compound & space group & functional & density ρ [g/cm^3] & decomposition energy (negative if stable) [meV per atom] & cohesive energy of the solid [eV/atom] \\
\hline
orthorhombic MgSiAsP & I212121, no. 24 & r2SCAN+rVV10 & 3.00 & 5 & 3.77 \\
tetragonal CePd2BiSb & P4/nmm, no. 129 & r²SCAN & 9.56 & 46 & 4.19 \\